First-principles data

* AlCu in P6/mmm: DFT-LDA theoretical bandgap 0.00 eV [measured: AlCu (C2/m): band gap = 0 eV (metallic, no gap)]
* MnTl$_{2}$Cl$_{5}$Br in I4mm: MACE-MPA-0 (machine-learned potential) cell volume per atom 28.2 Å³ per atom
* ordered HgS$_{0.25}$Se$_{0.5}$Te$_{0.25}$ in Pmm2: optB86b-vdW (remark: doubtful: it includes the strain energy of another functional's geometry) formation energy from the elements -0.11 eV per atom
* K2Na2SnO4 in C2/m, on the lattice of K2Na2PbO4: r2SCAN50 theoretical lowest direct bandgap 5.729 eV